First-principles data

Crystal	Space group	Case	Functional	Remark	E_surf [J/m²]
WMoRu6	P-3m1	(0001) surface, 8.6 Å film	r²SCAN	-	2.64
tetragonal GaRhV2(100) surface	I4/mmm	10.3 Å film	PET-OMat-S (machine-learned potential)	-	2.02
tetragonal Heusler FeRh2Sn(100) surface	-	8.2 Å film	GGA-PBEsol	-	1.97
tetragonal Ag4Au4Pd(100) surface	I4/mmm	8.6 Å film	r²SCAN	-	1.20
tetragonal Au3BiMg2(110) surface	P4/mmm	4.7 Å film	r2SCAN+SOC	doubtful: it includes the strain energy of another functional's geometry	0.66
orthorhombic KO6Ru2Sc(100) surface	Imm2	11.3 Å film	r²SCAN	-	1.21
tetragonal FrLiPo(100) surface	P4/nmm	15.4 Å film	r2SCAN+SOC	doubtful: it includes the strain energy of another functional's geometry	0.24
rhombohedral MgN2V(11-20) surface	R-3m	5.8 Å film	r²SCAN	-	2.06
monoclinic lead metastannate (PbSnO3)	C2/m	(100) slab, 6.3 Å film	GGA-PBEsol	-	0.30
orthorhombic IrV5(100) surface	Cmmm	4.3 Å film	r2SCAN+rVV10	-	3.22
monoclinic B2Ba2MnO6(100) surface	C2/m	12.5 Å film	PET-OMat-S (machine-learned potential)	not the ground state	0.62
tetragonal Cl4Cs2I2Pd(100) surface	I4/mmm	8.0 Å film	HSE	-	0.08
orthorhombic PtV2(001) surface	Fmmm	5.9 Å film	LDA	doubtful: it includes the strain energy of another functional's geometry	3.60
monoclinic CdS3Zn2(010) surface	Cc	11.7 Å film	Stillinger-Weber (force field)	-	1.06
hexagonal CoCsF3(11-20) surface	P63/mmc	9.3 Å film	SevenNet-0 (machine-learned potential)	-	0.22
trigonal Ga2Ir2LaSr(11-20) surface	P-3m1	8.6 Å film	r2SCAN+rVV10+SOC	doubtful: it includes the strain energy of another functional's geometry	1.25
LaPdZn2Si	Imm2	(100) surface, 8.5 Å film	HISS	doubtful: it includes the strain energy of another functional's geometry	1.12
tetragonal Ir2LaZr2(100) surface	I4/mmm	9.0 Å film	BEEF-vdW	doubtful: it includes the strain energy of another functional's geometry	1.60
tetragonal Ag2Al2Sr(110) surface	P4/nmm	8.8 Å film	r²SCAN	-	0.95
Cu2Al	Cmcm	(001) surface, 6.4 Å film	LDA	doubtful: it includes the strain energy of another functional's geometry	1.50
Ca2Ag3In2	C2/m	(001) surface, 19.6 Å film	SCAN+rVV10	doubtful: it includes the strain energy of another functional's geometry	1.04
Ag2InBS4	I-4	(100) surface, 8.3 Å film	HSE	-	0.62
TaMnGe	P-62m	(10-10) surface, 22.2 Å film	HSE	doubtful: it includes the strain energy of another functional's geometry	2.34
orthorhombic GeRb2Zn(010) surface	Cmcm	11.8 Å film	r²SCAN	-	0.48